First-principles data

cubic Ta3Se (space group Pm-3n) / LDA (remark: without LO-TO splitting) / top optical phonon: 253 cm⁻¹
BeCdHg2Te4 (space group I-4) / GAM / bulk modulus: 31 GPa
Ag2TaNb5O16 (space group P1) / GGA-PBEsol / volume: 12.4 Å³ per atom
monoclinic BiSbAlS4Cl (space group Cm) / r2SCAN+D3(BJ) (remark: doubtful) / hole mass (harmonic mean over directions): 0.729 m_e
hexagonal W3Se2Te4 (space group P-6m2), uniaxially strained by -1.6% along [0001] / r2SCAN+rVV10 / mean transverse strain: 0.093 %
rutile iron dioxide / r²SCAN (remark: not the ground state; doubtful) / density of states within about 0.4 eV of the Fermi level: 0.760 states/eV per atom / highest zone-centre vibration of the computed cell: 800.7 cm⁻¹
LaGaOSe2 (space group Pbcm) / MACE-MPA-0 (machine-learned potential) / bulk modulus: 67 GPa
cubic SnLa3O (space group Pm-3m), under biaxial strain of -1.6% in the (001) plane / OFR2 / density of states within about 0.2 eV of the Fermi level: 0.931 states/eV per atom / energy relative to the unstrained cell: 6.956 meV/atom / mean in-plane stress, positive in tension: -2.745 GPa
tetragonal AlZn2La3 (space group P4/mmm) / SG4 / volume: 25.5 Å³ per atom
cooperite (platinum monosulfide) / CHGNet 0.3.0 (machine-learned potential) (remark: without LO-TO splitting) / top optical phonon: 209 cm⁻¹
trigonal Sr2BaSb2 (space group P-3m1) / GGA-PBEsol / elastic Debye temperature: 172.8 K
LiYTe2 (space group R3m) / HSE06+D3(BJ) / lowest optical phonon at the zone centre (negative if imaginary): 18.11 cm⁻¹